Simulation summary

According to CCSD(T)//ωB97X-D3(BJ), gaseous VH2 (name: vanadium dihydride) (remark: not checked against measurements) has a first vertical ionization energy of 8.24 eV, an IP_ad (cation rearranges during geometry optimization) of 6.88 eV, an EA_vert of 0.65 eV, an adiabatic electron affinity (AEA) of 0.71 eV and an anion vertical detachment energy of 0.97 eV.

At the PBE0-D3(BJ)/SMD//B3LYP-D4 level, the Si–O bond-breaking reaction in aqueous H3PO4 etching of As-doped oxide, modeled by the Si(OH)3-OAs(OH)2 cluster (3 further explicit waters, etchant at 1 mol/L, associative path) (remark: this method missed its lab check) shows a Gibbs free energy of the reactant complex relative to the separated reactants at 25 °C of 3.7 kJ/mol, a Gibbs energy of activation Δ‡G for TS1 measured from the isolated reactants (formation of the Si-O bond, 25 °C) of 58.1 kJ/mol, a ΔG(INT1, adduct) at 25 °C relative to separated reactants of 48.6 kJ/mol, a ΔG of the second intermediate vs. separated reactants (adduct, 25 °C) of 53.8 kJ/mol, a free energy of the third transition state (Si-O bond breaking) with respect to the isolated reactants at 25 °C of 61.2 kJ/mol and a ΔGPC relative to isolated reactants (T = 25 °C) of 1.6 kJ/mol.

According to r²SCAN ΔSCF, an added O atom (bonded to 2 Ti at 1.86 to 2.08 Å and 1 Zr at 1.99 Å; 1.7 Å into the amorphous ZrO2 from the electrode's outer plane) at interstitial O (1.7 Å into the amorphous ZrO2 from the electrode's outer plane) in a stack of amorphous ZrO2 between TiN(001) electrodes with 5.2 more O per nm² (remark: atoms' shifts narrowly missed their lab check; one small model of the interface; includes a wider rearrangement of the stack; atoms move off their sites; the shift's zero is unsure by a few tenths of an eV) has an O 1s core-level shift relative to the mean binding energy 3 to 5.5 Å from the metal in defect-free amorphous ZrO2 of -0.40 eV.

At the B3LYP-D4/C-PCM level, the third intermediate in the aqueous cleavage of the Ge-N bond of Ge(OH)3-NHGeH3 (a cluster model of germanium oxynitride) by F⁻ (3 further explicit waters, etchant at 1 mol/L, associative path; at this point: adduct) shows a d(Ge–N) for the bond to the leaving group of 2.086 Å, a Ge-F bond length (entering group) of 1.896 Å and a ∠(new ligand–central atom–leaving group) of 169 deg.

At the CCSD(T)//ωB97X-D3(BJ) level, the gas-phase formation of RhH(CO)2 and SiH3SiH2Cl from RhCl(CO)2 and Si2H6 via ligand exchange (remark: not checked against measurements) shows a ΔHr(T = 298 K) of 0.8 kJ/mol.

At the DFT (PBEsol) level, Cl substituting for Co at the coincidence interface of Si-terminated CoSi2(111) with Si-terminated 3C-SiC(111) (one solute atom per 1.10 nm², matched at 9:13 surface cells, rotated by 13.9°, SiC strained by 1.5% and 1.5%) (remark: the same calculation in r2SCAN missed its lab check; an idealized interface, with no sites tried inside the SiC; a lower, rearranged form isn't counted) shows a Rice-Wang change in work of separation per solute atom, solute on the CoSi2 fracture surface (negative if embrittling) of -2.77 eV.

According to detailed balance with unit sticking on r²SCAN+rVV10//rev-vdW-DF2, atomic F adsorbed on Si-terminated C54-TiSi2(111) (remark: the same calculation in rev-vdW-DF2 missed its lab check on binding energies) has a log10 of the desorption rate constant in s⁻¹ at 200 °C of -36.7, a log10 of the desorption rate constant in s⁻¹ at 300 °C of -27.8 and a log10 of the desorption rate constant in s⁻¹ at 400 °C of -21.6.

At the DFT (LDA) level, Yb-doped wurtzite AlN with Yb on 4.17% of cation sites (stress-free, one quasi-random Al46Yb2N48 cell, single domain) (remark: the same calculation in r2SCAN+rVV10 missed its lab check) shows a piezoelectric strain constant d33 of 7.0 pm/V, a piezoelectric strain constant d31 of -2.9 pm/V, a piezoelectric strain constant d15 of -3.4 pm/V and a clamped-film piezoelectric coefficient d33,f along c of 5.03 pm/V.

According to rev-vdW-DF2, the surface reaction AlH2Cl* → AlH2* + Cl* on the Al-terminated γ-TiAl(110) surface (remark: this method puts whole depositions too far uphill; a bond is so stretched that an adsorbate may be little more than its pieces) has an energy change of the surface reaction, each species adsorbed on its own of 0.48 eV.

At the BEEF-vdW on rescaled rev-vdW-DF2 geometries level, I in place of one Ni atom in the top plane of the ferromagnetic Ni(111) surface (I relaxes off the site) (remark: the same calculation in rev-vdW-DF2 missed its lab check on pure metals) shows a ΔE_sub for μ(I) = E(HI gas) − ½ E(H2 gas) and μ(Ni) = E(FM solid Ni) of -1.05 eV and an energy of the impurity at this site relative to the same kind of site 4.0 Å deep (negative means more stable here) of -3.39 eV.

According to ωB97M-V/C-PCM//B3LYP-D4, the aqueous cleavage of the Si-Si bond of SiH(OH)2-SiH3 (a cluster model of silicon) by OH⁻ (3 further explicit waters, etchant at 1 mol/L, associative path) (remark: this method missed its lab check; the change with temperature is unreliable) has a decadic logarithm of the Eyring–Polanyi rate per bond in s⁻¹ at 80 °C with etchant at 1 mol dm⁻³ of 7.0.

At the DFT (PBEsol) level, beryllium-doped ZrO2 in the polar Pca2_1 phase, Be on 3.12% of cation sites with compensating V_O on 1.56% of O sites (stress-free, one quasi-random Zr31BeO63 cell, uniform polarization reversal with oxygen crossing the cation planes, through Pbcm) (remark: the same calculation in r2SCAN+rVV10 missed its lab check; real films switch at far lower fields) shows an ideal coercive field from the steepest point of the switching energy profile, forward of 22.6 MV/cm and an intrinsic switching field from the maximum slope of the energy path, backward of 13.1 MV/cm.